GdTa3O9 (C2/m, no. 12) by DFT-r2SCAN => V_zz(Gd) 17.1 ×10²¹ V/m², Gd quadrupolar asymmetry parameter η_Q 0.46, unsigned quadrupole coupling constant (QCC) of Gd 526 MHz, highest Gd NQR frequency 272 MHz
Ba2Ca3Au4 (P2_1/c, no. 14) by DFT-r2SCAN => plasma energy 2.23 eV, rms Fermi velocity ⟨v_F²⟩^(1/2) 3.16 ×10⁵ m/s, interconnect figure of merit ρλ 33.5 ×10⁻¹⁶ Ω m², smallest principal plasma frequency 2.08 eV, largest principal plasma frequency 2.43 eV, product of bulk resistivity and mean free path (ρ_0λ) along the optimal axis 28.2 ×10⁻¹⁶ Ω m²
CrSn(PO4)2 (P2_1/m, no. 11) by r2SCAN+U => mean atomic volume 12.3 Å³/atom
vacancy-ordered double perovskite Rb2PtBr6 (Fm-3m) by r2SCAN+rVV10 => V_zz(Rb) 0.00 ×10²¹ V/m², V_zz(Pt) 0.00 ×10²¹ V/m², V_zz(Br) 56.0 ×10²¹ V/m², Br quadrupolar asymmetry parameter η_Q 0.00, unsigned quadrupole coupling constant (QCC) of Br 418 MHz, highest Br NQR frequency 209 MHz